•N≡Ga2Al dangling bond with an added H, near the interface of Si3N4 on polar-face Al0.25Ga0.75N, 1.0 Å into the Al0.25Ga0.75N from interface 2, the N face, (000-1), of Al0.25Ga0.75N against Si3N4 by HSE06 (remark: one site in one model; the defect moves or rebonds away from this site; a lower structure may be missing; not checked against measurements) → binding energy (bound if positive) versus interstitial H at a depth of 5.8 Å in Al0.25Ga0.75N, Fermi energy at mid-gap of Al0.25Ga0.75N 1.28 eV, energy gained by moving H from an interstitial site 5.8 Å into Al0.25Ga0.75N to the bound site, EF at the conduction-band edge of Al0.25Ga0.75N 0.35 eV